Computed values

r2SCAN predicts that SnGeSiO₆ (P312, No. 149) (-3% biaxial strain in the (0001) plane) has a mean in-plane stress, positive in tension of -17.54 GPa.
PBEsol gives Sc4La3BiO12 (P1) (+2% biaxial strain in the (001) plane, other dimensions held) a mean in-plane stress, positive in tension of 5.284 GPa.
HSE06 gives intermetallic Cu₃Sn (P6₃/mmc, No. 194) (-2% biaxial strain in the (0001) plane) a mean in-plane stress, positive in tension of -3.786 GPa.
HSE06 gives ordered SnS₀.₄Se₀.₄Te₀.₂ (R3m, No. 160) (+2.4% biaxial strain in the (10-10) plane) a mean in-plane stress, positive in tension of 1.133 GPa.